Q: What does CCSD(T)//ωB97X-D3(BJ) give for the NH + C channel of gas-phase HNC dissociation (parent molecule: hydrogen isocyanide) (remark: not checked against measurements)?
A: The 0 K bond dissociation energy is 8.98 eV.

Q: What does CCSD(T)//ωB97X-D3(BJ) give for the gas-phase dissociation i-C4H10 → tBu + H (parent molecule: isobutane) (remark: not checked against measurements)?
A: The 0 K bond dissociation energy is 4.10 eV.

Task: estimate the ωB97M-V//ωB97X-D3(BJ) result for the gas-phase dissociation AlHPh → AlPh + H (remark: not checked against measurements).
Answer: 0 K bond dissociation energy 1.83 eV

Q: What does B2GP-PLYP-D3(BJ)//ωB97X-D3(BJ) give for the gas-phase dissociation nPrOH → CH3CH2CHOH + H (parent molecule: 1-propanol) (remark: not checked against measurements)?
A: The 0 K bond dissociation energy is 3.93 eV.

Q: What does CCSD(T)//ωB97X-D3(BJ) give for the gas-phase dissociation SiMe2Cl → SiMe2 + Cl (remark: not checked against measurements)?
A: The 0 K bond dissociation energy is 3.72 eV.

Q: What does PBE0-D3(BJ)//ωB97X-D3(BJ) give for the gas-phase dissociation MoCl4(OiPr) → MoCl4 + OiPr (remark: not checked against measurements)?
A: The 0 K bond dissociation energy is 2.33 eV.

Q: What does r2SCAN-D4//ωB97X-D3(BJ) give for the gas-phase dissociation VOBr → VBr + O (remark: not checked against measurements)?
A: The 0 K bond dissociation energy is 6.46 eV.

Task: estimate the ωB97M-V//ωB97X-D3(BJ) result for the gas-phase dissociation SnMe3(iPr) → SnMe3 + iPr (remark: not checked against measurements).
Answer: 0 K bond dissociation energy 2.65 eV

Task: estimate the ωB97M-V//ωB97X-D3(BJ) result for the gas-phase dissociation AlMe2(NMe3) → AlMe2 + NMe3 (remark: not checked against measurements).
Answer: 0 K bond dissociation energy 0.96 eV

Q: What does B2GP-PLYP-D3(BJ)//ωB97X-D3(BJ) give for the gas-phase dissociation InCl3(NCMe) → InCl3 + MeCN (NCMe: acetonitrile) (remark: not checked against measurements)?
A: The 0 K bond dissociation energy is 0.99 eV.

Q: What does ωB97M-V//ωB97X-D3(BJ) give for the CHBrI + F channel of gas-phase CHFBrI dissociation (remark: not checked against measurements)?
A: The 0 K bond dissociation energy is 4.56 eV.

Q: What does PBE0-D3(BJ)//ωB97X-D3(BJ) give for the gas-phase dissociation Ru(EtCp)Me(CO)2 → Ru(EtCp)(CO)2 + CH3 (remark: not checked against measurements)?
A: The 0 K bond dissociation energy is 2.27 eV.

Q: What does ωB97M-V//ωB97X-D3(BJ) give for the gas-phase dissociation Ru(EtCp)Et → RuEt + EtCp (remark: not checked against measurements; a species has a lower, rearranged form)?
A: The 0 K bond dissociation energy is 4.26 eV.

Task: estimate the r2SCAN-D4//ωB97X-D3(BJ) result for the gas-phase dissociation RuCp(allyl) → RuCp + allyl (remark: not checked against measurements).
Answer: 0 K bond dissociation energy 3.86 eV

Task: estimate the B2GP-PLYP-D3(BJ)//ωB97X-D3(BJ) result for the gas-phase dissociation MoCpCl → MoCl + Cp (remark: not checked against measurements).
Answer: 0 K bond dissociation energy 4.13 eV

Q: What does r2SCAN-D4//ωB97X-D3(BJ) give for the SiOBr + F channel of gas-phase SiOFBr dissociation (remark: not checked against measurements)?
A: The 0 K bond dissociation energy is 5.92 eV.